Task: estimate the DFT-r2SCAN result for a Sc$_{2}$RuIn(101) slab (P4/mmm) (In termination above Sc).
Answer: work function Φ 3.93 eV

Task: estimate the DFT-r2SCAN result for a Sr$_{5}$AgGa$_{2}$(001) slab (I4/mcm) (Ag termination above 2 Sr).
Answer: work function Φ 2.86 eV

Q: What does DFT-r2SCAN give for the (100) surface of Ti2CoPd (P4/mmm) (ending in 2 Ti over CoPd)?
A: The work function Φ is 3.72 eV.

Q: What does DFT-r2SCAN give for a CoSi$_{2}$(001) slab (Cmce) (Si termination above 2 Co)?
A: The work function Φ is 4.61 eV.
Measurements on CoSi2 (Fm-3m) find a work function of 4.55 eV (polycrystal).

Task: estimate the DFT-r2SCAN result for a skutterudite LaRu$_{4}$Sb$_{12}$(211) slab (Ru (out of LaRu$_{2}$) termination above Sb).
Answer: work function Φ 4.49 eV

Q: What does r²SCAN+rVV10 give for a NdScSb(101) slab (I4/mmm) (half a plane of Nd termination above Sc)?
A: The work function Φ is 3.11 eV.

Task: estimate the DFT-r2SCAN result for the (101) surface of AgInSbS4 (Imma) (ending in half a plane of Sb over Ag).
Answer: work function Φ 5.26 eV

Q: What does DFT-r2SCAN give for a ZrSb(111) slab (P2$_{1}$3) (Zr termination above 3 Sb)?
A: The work function Φ is 3.85 eV.

Task: estimate the DFT-r2SCAN result for a C15 NbCr$_{2}$(110) slab (Fd$\bar{3}$m) (half a plane of Cr termination above NbCr).
Answer: work function Φ 4.37 eV

Q: What does DFT-r2SCAN give for a Sc$_{3}$Mg$_{3}$Rh$_{2}$(11$\bar{2}$0) slab (P$\bar{6}$2m) (2 Mg termination above 2 Rh)?
A: The work function Φ is 3.55 eV.

Task: estimate the DFT-r2SCAN result for a CaCu5-type LaNi$_{5}$(10$\bar{1}$1) slab (P6/mmm) (Ni termination above Ni and Ni).
Answer: work function Φ 4.25 eV
Experiment gives LaNi5 (phase not stated) a work function of 3.47 eV (1200 to 1450 K, thermionic, at maximum emission current, thermionic emission).

Task: estimate the DFT-r2SCAN result for the (001) surface of TiTaMoGa (P4mm) (ending in Ga over Ta).
Answer: work function Φ 4.15 eV

Task: estimate the DFT-r2SCAN result for a Sc$_{2}$Ni$_{2}$Sn(201) slab (P4/mbm) (Ni termination above Sc).
Answer: work function Φ 3.82 eV

Q: What does DFT-r2SCAN give for the (0001) surface of NdAuSn (P63mc) (ending in Au over Sn)?
A: The work function Φ is 4.88 eV.

Task: estimate the DFT-r2SCAN result for the (20-1) surface of ZrTi4N (C2/c) (ending in N over ZrTi4).
Answer: work function Φ 4.38 eV

Q: What does DFT-r2SCAN give for the (10-10) surface of GdAl2Si2 (P-3m1) (ending in AlSi over AlSi)?
A: The work function Φ is 4.77 eV.

Q: What does DFT-r2SCAN give for a BaRh$_{2}$In$_{5}$(010) slab (Immm) (2 In termination above BaRh$_{2}$In)?
A: The work function Φ is 3.68 eV.

Q: What does DFT-r2SCAN give for the (111) surface of Co3Ga (Fm-3m) (ending in half a plane of Co over Co and Co)?
A: The work function Φ is 4.76 eV.

Task: estimate the DFT-r2SCAN result for the (311) surface of Sr2YbReO6 (Fm-3m) (ending in Sr (out of SrO2) over O, Yb, O, SrO2 and Re).
Answer: work function Φ 2.18 eV

Task: estimate the DFT-r2SCAN result for the (100) surface of La3CuN3 (P4/mmm) (ending in half a plane of La2N over LaCuN2).
Answer: work function Φ 1.95 eV

Task: estimate the DFT-r2SCAN result for a Ca$_{2}$ZnSbN(100) slab (P4/mmm) (CaZnN termination above CaSb).
Answer: work function Φ 2.60 eV

Q: What does DFT-r2SCAN give for a MgGaN(110) slab (P4/nmm) (MgGaN termination above MgGaN)?
A: The work function Φ is 3.87 eV.

Task: estimate the DFT-r2SCAN result for an YCo$_{2}$Al$_{10}$(001) slab (Cmcm) (half a plane of Al termination above Al and Co$_{2}$Al$_{2}$).
Answer: work function Φ 4.34 eV

Q: What does DFT-r2SCAN give for an orthorhombic Ni$_{3}$Sn$_{2}$(001) slab (Sn termination above 3 Ni)?
A: The work function Φ is 4.71 eV.